DFT results

Crystal & Case & Theory & Remark & Result \\
\hline
a vacancy of O at the 180° domain wall on (010) in polar orthorhombic (Pca21) HfO2 & with the tetragonal pattern kept and the polar layers in register, charge +2, defect at (0.25, 0.25, 0.25) of the non-polar parent's cell, 4-fold O site, one defect per 53 Å² of wall & LDA on r2SCAN+rVV10 geometries & not checked against measurements; the wall slides freely from some places; uncorrected for its images' field, which can attract the wall & E$_{b}$ to the domain wall (positive if attractive) 0.858 eV \\
V_Pb at a (100) 180° domain wall in tetragonal PbTiO$_{3}$ & with a and b clamped to SrTiO3, charge -2, defect at (0, 0, 0) of the non-polar parent's cell, one defect per 65 Å² of wall & PBEsol on r2SCAN+rVV10 geometries & not checked against measurements; uncorrected for its images' field, which can attract the wall & E$_{b}$ to the domain wall (positive if attractive) 0.175 eV; abs(ΔE) between the two domains 0.001 eV \\
Sr_Hf–V_O pair at the 180° domain wall lying in the (010) plane of the polar o-phase (Pca2₁) of HfO$_{2}$ & with the tetragonal pattern reversed and the polar layers in register, which is locally Pbca, charge 0, defect at (0, 0, 0) and (0.25, -0.25, 0.25) of the non-polar parent's cell, 3-fold O site, one defect per 53 Å² of wall & PBEsol on r2SCAN+rVV10 geometries & not checked against measurements & E$_{b}$ to the domain wall (positive if attractive) 0.109 eV; abs(ΔE) between the two domains 0.000 eV \\
Hf-doped 180° (100) domain wall (Hf on the Zr site) in the polar orthorhombic Pca2_1 phase of ZrO$_{2}$ & with the tetragonal pattern reversed and the polar layers in register, charge 0, defect at (0, 0, 0) of the non-polar parent's cell, one defect per 51 Å² of wall & r2SCAN on r2SCAN+rVV10 geometries & not checked against measurements & E$_{b}$ to the domain wall (positive if attractive) 0.004 eV; abs(ΔE) between the two domains 0.000 eV \\
Gd-doped 180° (010) domain wall (Gd on the Hf site) in the polar orthorhombic Pca2_1 phase of HfO$_{2}$ & with the tetragonal pattern reversed and the polar layers in register, which is locally Pbca, charge -1, defect at (0, 0, 0) of the non-polar parent's cell, one defect per 53 Å² of wall & HSE06 on r2SCAN+rVV10 geometries & not checked against measurements; uncorrected for its images' field, which can attract the wall & E$_{b}$ to the domain wall (positive if attractive) 0.054 eV; abs(ΔE) between the two domains 0.001 eV \\
La_Hf–V_O pair at the 180° domain wall lying in the (010) plane of the polar o-phase (Pca2₁) of HfO$_{2}$ & with the tetragonal pattern reversed and the polar layers in register, which is locally Pbca, charge +1, defect at (0, 0, 0) and (-0.25, -0.25, 0.25) of the non-polar parent's cell, 3-fold O site, one defect per 53 Å² of wall & LDA on r2SCAN+rVV10 geometries & not checked against measurements; uncorrected for its images' field, which can attract the wall & E$_{b}$ to the domain wall (positive if attractive) -0.012 eV; abs(ΔE) between the two domains 0.000 eV \\
Hf_Nb point defect in R3c LiNbO$_{3}$, located at the 180° domain wall with wall plane (11$\bar{2}$0) & the Y wall, charge -1, defect at (0.5, 0.5, 0.5) of the non-polar parent's rhombohedral cell, one defect per 82 Å² of wall & LDA on r2SCAN+rVV10 geometries & not checked against measurements; uncorrected for its images' field, which can attract the wall & E$_{b}$ to the domain wall (positive if attractive) 0.088 eV; abs(ΔE) between the two domains 0.004 eV \\
Zr substituting for Ti at the 180° domain wall on (110) in tetragonal PbTiO$_{3}$ & with a and b clamped to SrTiO3, charge 0, defect at (0.5, 0.5, 0.5) of the non-polar parent's cell, one defect per 91 Å² of wall & LDA on r2SCAN+rVV10 geometries & not checked against measurements & E$_{b}$ to the domain wall (positive if attractive) 0.098 eV; abs(ΔE) between the two domains 0.000 eV \\
Y in place of Hf paired with a vacancy of O at the 180° domain wall on (010) in polar orthorhombic (Pca21) HfO2 & with the tetragonal pattern reversed and the polar layers in register, which is locally Pbca, charge +1, defect at (0, 0, 0) and (0.25, -0.25, 0.25) of the non-polar parent's cell, 3-fold O site, one defect per 53 Å² of wall & r2SCAN+rVV10 & not checked against measurements; uncorrected for its images' field, which can attract the wall & E$_{b}$ to the domain wall (positive if attractive) 0.026 eV; abs(ΔE) between the two domains 0.000 eV \\
Y_Al at the 180° domain wall parallel to (11$\bar{2}$0) in hexagonal wurtzite AlN & the armchair inversion boundary, charge 0, one defect per 107 Å² of wall & HSE06 on r2SCAN+rVV10 geometries & not checked against measurements & E$_{b}$ to the domain wall (positive if attractive) 0.031 eV; abs(ΔE) between the two domains 0.000 eV \\
Ta_Al at the 180° domain wall parallel to (10$\bar{1}$0) in hexagonal wurtzite AlN & the zigzag inversion boundary IDB*, charge +2, one defect per 93 Å² of wall & r2SCAN+rVV10 & not checked against measurements; uncorrected for its images' field, which can attract the wall & E$_{b}$ to the domain wall (positive if attractive) 0.106 eV; abs(ΔE) between the two domains 0.000 eV \\
Al_Zr–V_O pair at the 180° domain wall lying in the (010) plane of the polar o-phase (Pca2₁) of ZrO$_{2}$ & with the tetragonal pattern reversed and the polar layers in register, which is locally Pbca, charge +1, defect at (0, 0, 0) and (0.25, -0.25, 0.25) of the non-polar parent's cell, 3-fold O site, one defect per 54 Å² of wall & HSE06 on r2SCAN+rVV10 geometries & not checked against measurements; uncorrected for its images' field, which can attract the wall & E$_{b}$ to the domain wall (positive if attractive) -0.003 eV; abs(ΔE) between the two domains 0.001 eV \\
a vacancy of O at the 180° domain wall on (010) in polar orthorhombic (Pca21) Hf0.5Zr0.5O2 & with the tetragonal pattern reversed and the polar layers in register, which is locally Pbca, cations ordered in planes that alternate along c, charge 0, defect at (0.25, 0.25, 0.25) of the non-polar parent's cell, 4-fold O site, one defect per 53 Å² of wall & r2SCAN+rVV10 & not checked against measurements & E$_{b}$ to the domain wall (positive if attractive) 0.002 eV; abs(ΔE) between the two domains 0.026 eV \\
Ga_Zn at the 180° domain wall parallel to (11$\bar{2}$0) in hexagonal wurtzite ZnO & the armchair inversion boundary, charge +1, one defect per 116 Å² of wall & r2SCAN+rVV10 & not checked against measurements; uncorrected for its images' field, which can attract the wall & E$_{b}$ to the domain wall (positive if attractive) 0.034 eV; abs(ΔE) between the two domains 0.000 eV \\
B_Al at the 180° domain wall parallel to (10$\bar{1}$0) in hexagonal wurtzite AlN & the zigzag inversion boundary IDB*, at +2% biaxial strain across the polar axis, charge 0, one defect per 93 Å² of wall & PBEsol on r2SCAN+rVV10 geometries & not checked against measurements & E$_{b}$ to the domain wall (positive if attractive) 0.076 eV; abs(ΔE) between the two domains 0.000 eV \\
Nb-doped 180° (010) domain wall (Nb on the Hf site) in the polar orthorhombic Pca2_1 phase of HfO$_{2}$ & with the tetragonal pattern kept and the polar layers in register, charge +1, defect at (0, 0, 0) of the non-polar parent's cell, one defect per 53 Å² of wall & LDA on r2SCAN+rVV10 geometries & not checked against measurements; uncorrected for its images' field, which can attract the wall & E$_{b}$ to the domain wall (positive if attractive) 0.193 eV; abs(ΔE) between the two domains 0.002 eV \\
V_O–Y_Hf defect associate at the (011) wall between head-to-tail 90° domains in polar Pca2₁ Hf$_{0.5}$Zr$_{0.5}$O$_{2}$ & a twin that exchanges b and c, by the operation (a,c,b), cations ordered in planes that alternate along a, charge +1, defect at (0, 0, 0) and (0.25, -0.25, -0.25) of the non-polar parent's cell, 3-fold O site, one defect per 75 Å² of wall & r2SCAN on r2SCAN+rVV10 geometries & not checked against measurements; the periodic cell distorts the wall's potential step; the wall slides freely from some places; uncorrected for its images' field, which can attract the wall & E$_{b}$ to the domain wall (positive if attractive) 0.586 eV \\
In_Ga at the 180° domain wall parallel to (10$\bar{1}$0) in hexagonal wurtzite GaN & the zigzag inversion boundary IDB*, charge 0, one defect per 99 Å² of wall & r2SCAN on r2SCAN+rVV10 geometries & not checked against measurements & E$_{b}$ to the domain wall (positive if attractive) 0.008 eV; abs(ΔE) between the two domains 0.000 eV \\
N-doped 180° (110) domain wall (N on the O site) in the polar orthorhombic Pca2_1 phase of HfO$_{2}$ & with the tetragonal pattern reversed and the polar layers in register, charge -1, defect at (0.25, 0.75, 0.25) of the non-polar parent's cell, 3-fold O site, one defect per 73 Å² of wall & LDA on r2SCAN+rVV10 geometries & not checked against measurements; uncorrected for its images' field, which can attract the wall & E$_{b}$ to the domain wall (positive if attractive) -0.002 eV; abs(ΔE) between the two domains 0.000 eV \\
V_N at a (10$\bar{1}$0) 180° domain wall in wurtzite AlN & the zigzag inversion boundary IDB*, at +2% biaxial strain across the polar axis, charge +1, one defect per 93 Å² of wall & PBEsol on r2SCAN+rVV10 geometries & not checked against measurements; uncorrected for its images' field, which can attract the wall & E$_{b}$ to the domain wall (positive if attractive) 0.168 eV; abs(ΔE) between the two domains 0.000 eV \\
F-doped 180° (010) domain wall (F on the O site) in the polar orthorhombic Pca2_1 phase of Hf$_{0.5}$Zr$_{0.5}$O$_{2}$ & with the tetragonal pattern reversed and the polar layers in register, which is locally Pbca, cations ordered in planes that alternate along c, charge +1, defect at (0.25, 0.25, 0.25) of the non-polar parent's cell, 4-fold O site, one defect per 53 Å² of wall & HSE06 on r2SCAN+rVV10 geometries & not checked against measurements; uncorrected for its images' field, which can attract the wall & E$_{b}$ to the domain wall (positive if attractive) 0.003 eV; abs(ΔE) between the two domains 0.006 eV \\
V_O–Al_Hf defect associate at the (011) wall between head-to-tail 90° domains in polar Pca2₁ HfO$_{2}$ & a twin that exchanges b and c, by the operation (a,c,b), charge +1, defect at (0, 0, 0) and (0.25, -0.25, -0.25) of the non-polar parent's cell, 3-fold O site, one defect per 74 Å² of wall & HSE06 on r2SCAN+rVV10 geometries & not checked against measurements; the periodic cell distorts the wall's potential step; the wall slides freely from some places; uncorrected for its images' field, which can attract the wall & E$_{b}$ to the domain wall (positive if attractive) 0.862 eV \\
Ga_Al at the 180° domain wall parallel to (11$\bar{2}$0) in hexagonal wurtzite AlN & the armchair inversion boundary, charge 0, one defect per 107 Å² of wall & HSE06 on r2SCAN+rVV10 geometries & not checked against measurements & E$_{b}$ to the domain wall (positive if attractive) 0.002 eV; abs(ΔE) between the two domains 0.000 eV \\
Sc_Al–Sc_Al pair at the 180° (11$\bar{2}$0) domain wall in wurtzite AlN & the armchair inversion boundary, charge 0, defect at (0.333, 0.667, 0) and (-0.333, 0.333, -0.5) of the non-polar parent's cell, one defect per 107 Å² of wall & HSE06 on r2SCAN+rVV10 geometries & not checked against measurements & E$_{b}$ to the domain wall (positive if attractive) 0.118 eV; abs(ΔE) between the two domains 0.000 eV \\